Simulation summary

RPBE against the same mixture run on CsMnTe2 (space group I-4m2, #119), compare: mixture finished: energy in RPBE above the mixture of its competing phases = 150 meV per atom
r2SCAN run on Lu2YHg3 (space group P-3m1, #164) finished: magnetic moment = 0.00 μB per atom